Q: What does GGA-PBEsol give for Cl incorporated on the F sublattice (site 1 of 3) in monoclinic SnF3 [C2/c] (1 in 36)?
A: The calculated maximum gap around the Fermi energy is 2.897 eV and the calculated E_LUMO − E_HOMO is 2.897 eV.

Task: estimate the GGA-PBEsol result for hexagonal Ti6Ga2C [P-62m].
Answer: electronic density of states near the Fermi level (within about 0.4 eV) 0.927 states/eV per atom

Q: What does HSE give for Rh incorporated on the Si sublattice in trigonal tantalum disilicide [P3112] (1 in 18)?
A: The substitution energy is 0.8 eV.

Q: What does LAK give for the neutral Pt vacancy in orthorhombic MgScPt [Pnma] (24-atom cell, from the pure elements) (remark: doubtful: it includes the strain energy of another functional's geometry)?
A: The defect formation enthalpy ΔH_f is 3.3 eV.

Q: What does PET-OMat-S (machine-learned potential) give for neutral In on the P site (site 4 of 4) in trigonal In6NP4As [P3m1] (36-atom cell, from the pure elements)?
A: The defect formation enthalpy ΔH_f is 2.3 eV.

Q: What does mBEEF give for trigonal CsLiTeBr6 [P312]?
A: The conduction-band effective mass is 1.72 m_0.

Q: What does HSE06+D3(BJ) give for a neutral F interstitial in trigonal ZrP2O6F2 [P-3] (33-atom cell) (remark: doubtful)?
A: The calculated maximum gap around the Fermi energy is 5.837 eV and the M_tot per cell is 1 μB.

Task: estimate the WC result for the (10-10) surface of Ta2RuN3 [P-62m] (13.3 Å film) (remark: doubtful: it includes the strain energy of another functional's geometry).
Answer: surface energy per unit area 3.4 J/m²